Computed values

At the r²SCAN level, Ag1 O2 Rb5 Te1 [P4/mmm] shows an effective mass of electrons of 0.60 mₑ.